First-principles data

At the DD-PBE0 on HSE06 geometries level, N on O's site in rutile SnO2 (space group P42/mnm) (charge +3, spin 1, about C1 symmetry, nucleus: Sn with 6 O at 1.98 to 2.31 Å, 2.99 Å from the atom with the most spin) (remark: this charge is never the stable one; the isotropic part lacks core polarization) shows an isotropic ¹¹⁹Sn hyperfine coupling a of -68.9 MHz and an axial ¹¹⁹Sn hyperfine coupling b (A∥ = a + 2b) of -8.91 MHz.